| Compound | System | Theory | Remark | ΔE_B(O 1s, initial state) with respect to the pristine-film O average [eV] | Initial-state contribution to the O 1s binding energy shift, referenced to the same atom with no defect present [eV] |
|---|---|---|---|---|---|
| amorphous InGaZnO4 quenched at 3 K/ps | O atom (bonded to 1 In, 1 Ga and 1 Zn; 3.53 Å from the defect) at interstitial H (charge -1; as a hydroxyl; nearest metals Ga at 2.4 Å, Zn at 2.4 Å, In at 2.5 Å, In at 2.8 Å and Ga at 3.3 Å) | r2SCAN | not checked against measurements; a learned potential made the glass; it may ionize in a larger cell; metals trap two of the electrons, and in HSE06 such forms are almost never as stable as charge +1; includes a lasting rearrangement of the glass; without the cell's charged background, about 0.2 eV higher per unit of positive charge; with the core hole its sign may differ | -0.45 | 0.03 |
| amorphous indium gallium oxide with an atomic In:Ga ratio of 1:2 | O atom (bonded to 1 In and 2 Ga; 3.56 Å from the defect) at an O vacancy (charge 0; the missing O was bonded to 1 In and 2 Ga; nearest metals Ga at 1.2 Å, In at 2.2 Å, Ga at 2.6 Å, Ga at 2.8 Å and Ga at 3.5 Å) | r2SCAN | not checked against measurements; a learned potential made the glass; with the core hole its sign may differ | -0.50 | -0.01 |
| amorphous 2:1:3 indium-gallium-zinc oxide | O atom (bonded to 1 In, 1 Ga and 1 Zn; 3.53 Å from the defect) at an O vacancy (charge +2; the missing O was bonded to 3 In and 1 Zn; nearest metals In at 2.1 Å, In at 2.4 Å, In at 2.7 Å, Zn at 2.8 Å and Zn at 3.4 Å) | r2SCAN | not checked against measurements; a learned potential made the glass; includes a lasting rearrangement of the glass; without the cell's charged background, about 0.2 eV higher per unit of positive charge; with the core hole its sign may differ | -0.19 | -0.06 |
| Ga2O3 (amorphous) | O atom (bonded to 3 Ga; 3.76 Å from the defect) (the higher in shift of 2 such) at interstitial H (charge -1; as a hydroxyl; nearest metals Ga at 2.3 Å, Ga at 2.3 Å, Ga at 2.4 Å, Ga at 2.5 Å and Ga at 2.9 Å) | r2SCAN | not checked against measurements; a learned potential made the glass; metals trap two of the electrons; includes a lasting rearrangement of the glass; without the cell's charged background, about 0.2 eV higher per unit of positive charge; with the core hole its sign may differ | 0.19 | 0.15 |
| amorphous 4:1:1 indium-gallium-zinc oxide | O atom (bonded to 3 In; to 4 In without the defect; 3.24 Å from the defect) at an O vacancy with one H 3.5 Å away (charge -1; as H on metal; the missing O was bonded to 2 In and 1 Ga; the metals nearest to the vacant site are In at 1.7 Å, In at 1.8 Å, In at 2.1 Å, In at 3.0 Å and In at 3.6 Å) | r2SCAN | not checked against measurements; a learned potential made the glass; it may ionize in a larger cell; metals trap two of the electrons, and in HSE06 such forms are almost never as stable as charge +1; without the cell's charged background, about 0.2 eV higher per unit of positive charge; with the core hole its sign may differ | -0.46 | -0.19 |
| amorphous In-Zn oxide (In:Zn = 1:2) | O atom (bonded to 1 In and 3 Zn; 2.96 Å from the defect) at an O vacancy holding one H (charge +1; as H on metal; the missing O was bonded to 2 In and 1 Zn; nearest metals Zn at 1.8 Å, In at 2.0 Å, In at 2.3 Å, In at 3.2 Å and Zn at 3.5 Å) | r2SCAN | not checked against measurements; a learned potential made the glass; without the cell's charged background, about 0.2 eV higher per unit of positive charge; with the core hole its sign may differ | 0.37 | 0.09 |
| amorphous In-Ga-Zn oxide (In:Ga:Zn = 3:1:1) | O atom (bonded to 2 In and 1 Ga; 2.45 Å from the defect) at an O vacancy with one H 2.2 Å away (charge -1; as H on metal; the missing O was bonded to 2 In and 1 Zn; the metals nearest to the vacant site are In at 1.6 Å, Zn at 1.7 Å, In at 2.4 Å, Ga at 3.3 Å and In at 3.5 Å) | r2SCAN | not checked against measurements; a learned potential made the glass; it may ionize in a larger cell; metals trap two of the electrons, and in HSE06 such forms are almost never as stable as charge +1; without the cell's charged background, about 0.2 eV higher per unit of positive charge; with the core hole its sign may differ | -0.09 | -0.05 |
| amorphous In-Ga oxide (In:Ga = 1:5) | O atom (bonded to 3 Ga; 2.92 Å from the defect) at interstitial H (charge -1; as a hydroxyl; nearest metals Ga at 2.4 Å, Ga at 2.6 Å, Ga at 2.7 Å, Ga at 2.7 Å and Ga at 2.8 Å) | r2SCAN | not checked against measurements; a learned potential made the glass; metals trap two of the electrons, and in HSE06 such forms are almost never as stable as charge +1; without the cell's charged background, about 0.2 eV higher per unit of positive charge; with the core hole its sign may differ | -0.25 | -0.13 |
| amorphous indium zinc oxide with an atomic In:Zn ratio of 2:1 | O atom (neighbours In at 2.07 Å (which has 5 O), In at 2.21 Å (5 O), In at 2.26 Å (6 O), In at 2.28 Å (6 O); 2.63 Å from the defect) at interstitial H (charge -1; as H on metal; nearest metals In at 1.8 Å, In at 1.9 Å, Zn at 2.9 Å, In at 3.0 Å and In at 3.2 Å) | r2SCAN | not checked against measurements; a learned potential made the glass; usually not the lowest form at this charge; without the cell's charged background, about 0.2 eV higher per unit of positive charge; with the core hole its sign may differ | -0.19 | -0.60 |
| amorphous gallium zinc oxide with an atomic Ga:Zn ratio of 1:1 | O atom (bonded to 1 Ga and 2 Zn; 2.74 Å from the defect) at an O vacancy holding one H (charge -1; as H on metal; the missing O was bonded to 2 Ga and 2 Zn; nearest metals Ga at 1.7 Å, Zn at 2.1 Å, Ga at 2.3 Å, Zn at 2.4 Å and Zn at 2.8 Å) | r2SCAN | not checked against measurements; a learned potential made the glass; it may ionize in a larger cell; metals trap two of the electrons; without the cell's charged background, about 0.2 eV higher per unit of positive charge; with the core hole its sign may differ | -0.26 | 0.13 |
| amorphous In-Ga-Zn oxide (In:Ga:Zn = 3:2:1) | O atom (of a hydroxyl; neighbours Ga at 1.96 Å (which has 5 O), In at 2.21 Å (5 O), In at 2.46 Å (6 O); H at 0.974 Å; 0.97 Å from the defect) at an O vacancy holding two H (charge +2; as one H on metal and a hydroxyl; the missing O was bonded to 2 In and 2 Ga; nearest metals Ga at 1.7 Å, In at 2.3 Å, In at 2.4 Å, Ga at 2.6 Å and In at 3.5 Å) | r2SCAN | not checked against measurements; a learned potential made the glass; without the cell's charged background, about 0.2 eV higher per unit of positive charge; with the core hole its sign may differ | 0.77 | 1.68 |
| amorphous 2:3:1 indium-gallium-zinc oxide | O atom (bonded to 2 In and 1 Ga; 3.22 Å from the defect) at an O vacancy holding one H (charge -1; as H on metal; the missing O was bonded to 1 In, 1 Ga and 2 Zn; nearest metals Zn at 1.8 Å, Zn at 1.9 Å, Ga at 2.1 Å, In at 2.4 Å and In at 3.4 Å) | r2SCAN | not checked against measurements; a learned potential made the glass; metals trap two of the electrons, and in HSE06 such forms are almost never as stable as charge +1; without the cell's charged background, about 0.2 eV higher per unit of positive charge; with the core hole its sign may differ | -0.04 | 0.10 |
| amorphous gallium zinc oxide with an atomic Ga:Zn ratio of 2:1 | O atom (neighbours Ga at 1.79 Å (which has 4 O), Ga at 1.88 Å (4 O), Ga at 1.98 Å (3 O); 3.05 Å from the defect) at an O vacancy holding one H (charge -1; as H on metal; the missing O was bonded to 3 Ga; nearest metals Ga at 1.5 Å, Ga at 1.7 Å, Ga at 2.1 Å, Zn at 3.6 Å and Ga at 3.6 Å) | r2SCAN | not checked against measurements; a learned potential made the glass; metals trap two of the electrons; without the cell's charged background, about 0.2 eV higher per unit of positive charge; with the core hole its sign may differ | -0.11 | -0.75 |
| amorphous 1:3:6 indium-gallium-zinc oxide | O atom (bonded to 2 Ga and 1 Zn; 3.46 Å from the defect) at an O vacancy holding one H (charge -1; as H on metal; the missing O was bonded to 1 Ga and 3 Zn; nearest metals Zn at 1.9 Å, Zn at 2.0 Å, Ga at 2.1 Å, Zn at 2.7 Å and Ga at 2.8 Å) | r2SCAN | not checked against measurements; a learned potential made the glass; metals trap two of the electrons, and in HSE06 such forms are almost never as stable as charge +1; without the cell's charged background, about 0.2 eV higher per unit of positive charge; with the core hole its sign may differ | -0.18 | -0.17 |
| amorphous In-Ga oxide (In:Ga = 2:1) | O atom (bonded to 3 In and 1 Ga; 2.75 Å from the defect) at an O vacancy holding two H (charge 0; as two H on metals; the missing O was bonded to 4 In; nearest metals In at 2.2 Å, In at 2.2 Å, In at 2.3 Å, In at 2.4 Å and Ga at 3.7 Å) | r2SCAN | not checked against measurements; a learned potential made the glass; with the core hole its sign may differ | -0.29 | -0.08 |
| amorphous indium zinc oxide with an atomic In:Zn ratio of 5:1 | O atom (bonded to 4 In; 2.97 Å from the defect) at an O vacancy holding one H (charge +1; as H on metal; the missing O was bonded to 3 In; nearest metals In at 1.9 Å, In at 2.0 Å, In at 2.1 Å, In at 3.6 Å and In at 3.7 Å) | r2SCAN | not checked against measurements; a learned potential made the glass; without the cell's charged background, about 0.2 eV higher per unit of positive charge; with the core hole its sign may differ | 0.26 | 0.17 |